[transition-state theory on rev-vdW-DF2//r2SCAN+rVV10] SiOCH, modeled as methylated amorphous SiO2 with 2.8 Si-CH3 and 1.4 OH per nm², reaction O-H* + Ru(chd)(CO)3 → O-Ru(CO)3(chd·H)* (Ru(chd)(CO)3 = tricarbonyl(1,3-cyclohexadiene)ruthenium) at a full inhibitor layer of bis(dimethylamino)dimethylsilane (bound by SiMe2(NMe2)2 + H* → SiC4H12N* + C2H7N; 0.7 per nm²), A = 1.45 nm², P = 10 Pa (remark: not checked against measurements; from a constrained structure, not a true saddle; one patch of a glass that a learned potential made; the final products' energy is unknown; the slab may have a lower form; with estimated vibrations): log10 of the net rate per site in s⁻¹, ignoring competing reactions (150 °C) = -36.2, log10 of the net rate per site in s⁻¹, ignoring competing reactions (250 °C) = -29.8, log10 of the net rate per site in s⁻¹, ignoring competing reactions (350 °C) = -25.4
[r2SCAN with semicore states] a-InGaZnO4 (low density, 5.53 g/cc), O atom (bonded to 2 In and 1 Zn at 1.94 to 2.07 Å), no defects, quench #2 (remark: such values missed their lab check; a learned potential made the glass): quadrupole coupling C_Q of ¹⁷O = 5.39 MHz